{"formula": "Al3VZr2", "sg": "#166", "case": "(11-20) face", "xc": "r2SCAN", "E_vac − EF [eV]": 4.2}